DFT results

TaNb3C4 [Cmmm, no. 65], biaxial ε∥ = +1%, (001) plane; GGA-PBE; volume per atom: 11.4 Å³/atom
CuAlNF [P3m1]; WC; volume per atom: 11.7 Å³/atom